AM05 predicts that Ta5Si3 in Fmmm has an electronic density of states near the Fermi level (within about 0.4 eV) of 0.361 states/eV per atom.

LDA gives the point defect Cd_Zn (12-fold site) in Ti3Zn3N in Fd-3m (on 1 of 12 sublattice sites) an electronic density of states near the Fermi level (within about 0.4 eV) of 0.716 states/eV per atom.

r2SCAN-L predicts that BaCaCoNaN in Imma has an electronic density of states near the Fermi level (within about 0.4 eV) of 0.576 states/eV per atom.

revTPSS predicts that CaMg4Ge3 in P4/mmm has an electronic density of states near the Fermi level (within about 0.4 eV) of 0.210 states/eV per atom.

r2SCAN+rVV10 gives the neutral point defect V_Zn (next to 2 Ta and 10 Zn) in TaZn7 in Fm-3m (32-atom host supercell) an electronic density of states near the Fermi level (within about 0.4 eV) of 0.342 states/eV per atom.

HSE gives Cd substituting for Cu in BaLaCuO4 in I4mm (1 in 5) (remark: doubtful: the average over energy may be far from the value at the Fermi level itself, and can even change the other way) an electronic density of states near the Fermi level (within about 0.4 eV) of 0.166 states/eV per atom.

BEEF-vdW predicts that Sc5SiTe5 in C2/m has an electronic density of states near the Fermi level (within about 0.4 eV) of 0.328 states/eV per atom.

r2SCAN+rVV10 predicts that a neutral Ba vacancy in BaPd2Al in R-3m (52-atom cell) has an electronic density of states near the Fermi level (within about 0.4 eV) of 0.438 states/eV per atom.

HSE predicts that the neutral point defect V_P (next to 1 Co, 2 Fe and 1 P) in FeCoP4 in P2/m (24-atom host supercell) has an electronic density of states near the Fermi level (within about 0.4 eV) of 0.096 states/eV per atom, a spin polarisation in the vicinity of the Fermi level of 83.80 %, a total magnetic moment per cell of 3 Bohr magnetons and a largest local spin magnetic moment μ_spin of 1.274 Bohr magnetons.

GGA-PBEsol predicts that a neutral Hg vacancy in MnHgSe2 in P63/mmc (32-atom cell) has an electronic density of states near the Fermi level (within about 0.4 eV) of 0.431 states/eV per atom, a spin polarisation in the vicinity of the Fermi level of -27.31 %, a total magnetic moment per cell of 20.96 Bohr magnetons and a largest local spin magnetic moment μ_spin of 2.643 Bohr magnetons.

SOGGA predicts that the point defect Pd_Cu (site 2 of 2) in Cu3In in I4/mmm (on 1 of 24 sublattice sites) has an electronic density of states near the Fermi level (within about 0.4 eV) of 0.285 states/eV per atom.

r2SCAN+rVV10 gives the neutral point defect W_i in NbW3Se5Te3 in P3m1 (36-atom host supercell) an electronic density of states near the Fermi level (within about 0.4 eV) of 0.162 states/eV per atom.

r2SCAN+SOC predicts that the point defect Sn_Ta (next to 5 Pd and 9 Ta) in Ta5Pd2 in I4/mmm (on 1 of 25 sublattice sites) has an electronic density of states near the Fermi level (within about 0.4 eV) of 0.828 states/eV per atom.

r2SCAN+SOC gives I substituting for Se (6-fold site) in YSc6Se8 in I4/mmm (1 in 16) an electronic density of states near the Fermi level (within about 0.4 eV) of 0.397 states/eV per atom.

LDA (VWN) predicts that purple plague (AuAl2) has an electronic density of states near the Fermi level (within about 0.4 eV) of 0.302 states/eV per atom.

HSEsol predicts that the point defect Li_V in corundum-type V2O3 (on 1 of 16 sublattice sites) has an electronic density of states near the Fermi level (within about 0.4 eV) of 0.034 states/eV per atom, a spin polarisation in the vicinity of the Fermi level of 100 %, a total magnetic moment per cell of 28 Bohr magnetons and a largest local spin magnetic moment μ_spin of 1.659 Bohr magnetons.

GGA-PBEsol gives the point defect Zn_Cu in TaIrCu4 in F-43m (on 1 of 16 sublattice sites) an electronic density of states near the Fermi level (within about 0.4 eV) of 0.368 states/eV per atom.

GGA-PBEsol predicts that Ba2Te2Se3S in Amm2 has an electronic density of states near the Fermi level (within about 0.4 eV) of 0.212 states/eV per atom and a mixing energy relative to BaTeSe2 and BaTeS2 in the P4mm structure of 6.026 meV per atom.

mBEEF gives In5N3P2 in R3m an electronic density of states near the Fermi level (within about 0.4 eV) of 0.073 states/eV per atom.

r2SCAN+rVV10 gives the neutral point defect Ru_i in SrCoRuGe2 in I-4m2 (25-atom host supercell) an electronic density of states near the Fermi level (within about 0.4 eV) of 0.565 states/eV per atom.

r2SCAN+rVV10 gives the neutral point defect V_Ir in TaRu3IrCo3 in P-4m2 (32-atom host supercell) an electronic density of states near the Fermi level (within about 0.4 eV) of 1.189 states/eV per atom.

r2SCAN-L gives a neutral Ge interstitial in Nb5Ge3 in P63/mcm (32-atom cell) an electronic density of states near the Fermi level (within about 0.4 eV) of 0.603 states/eV per atom.

GGA-PBEsol predicts that the point defect Li_Cu (site 2 of 2) in Cu3Sn in I4/mmm (on 1 of 24 sublattice sites) has an electronic density of states near the Fermi level (within about 0.4 eV) of 0.275 states/eV per atom.

LDA predicts that ZrTi2SnSe8 in C2/m has an electronic density of states near the Fermi level (within about 0.4 eV) of 0.318 states/eV per atom.

OFR2 gives the point defect Mn_Pd in MoSi2-type Ti2Pd in I4/mmm (on 1 of 9 sublattice sites) an electronic density of states near the Fermi level (within about 0.4 eV) of 0.785 states/eV per atom.

GGA-PBEsol gives the point defect Ti_Zr in Sc3ZrGe2C2 in P3m1 (on 1 of 4 sublattice sites) an electronic density of states near the Fermi level (within about 0.4 eV) of 0.306 states/eV per atom.

SOGGA11 gives MgY2Pd3Al4 in P-4m2 an electronic density of states near the Fermi level (within about 0.4 eV) of 0.593 states/eV per atom.

HSE gives Ca2LaIr in Pnma an electronic density of states near the Fermi level (within about 0.4 eV) of 0.632 states/eV per atom.

GGA-PBEsol predicts that the neutral point defect Ge_i in La5Ge2Sb in Fmmm (32-atom host supercell) has an electronic density of states near the Fermi level (within about 0.4 eV) of 0.982 states/eV per atom.

AM05 gives Hf3Zr3VBi2 in P31m an electronic density of states near the Fermi level (within about 0.4 eV) of 0.830 states/eV per atom.

r²SCAN gives the neutral point defect Zr_S in Zr5S2 in P-1 (28-atom host supercell) an electronic density of states near the Fermi level (within about 0.4 eV) of 0.711 states/eV per atom.

r²SCAN predicts that the neutral point defect Ge_Pt (5-fold site) in Ba2Pt3CuGe4 in P-4m2 (30-atom host supercell) has an electronic density of states near the Fermi level (within about 0.4 eV) of 0.457 states/eV per atom.